Simulation summary

formula, space group, system, method, result
tetragonal Sr₄PbO₅, No. 79, "neutral Sr(Pb), 40-site supercell", HSE06, calculated widest gap in the density of states around E_F 3.704 eV; calculated HOMO-LUMO gap 3.704 eV
CaAs2, Pnma, -, HSE06, calculated band-gap energy 0.00 eV
orthorhombic Nb₆Mo₅Cu, No. 71, "(001) surface, 20.2 Å thin film", r2SCAN, density of states N(E) averaged over approximately E_F ± 0.2 eV 0.786 states/eV per atom
orthorhombic Ti₂AgAl₃, No. 38, "neutral V(Al) (site 3 of 3), 36-site supercell", r2SCAN, density of states N(E) averaged over approximately E_F ± 0.4 eV 0.550 states/eV per atom; spin polarisation in the vicinity of the Fermi level -5.48 %; net spin magnetization integrated over the cell 5.336 Bohr magnetons; largest on-site spin moment 0.790 Bohr magnetons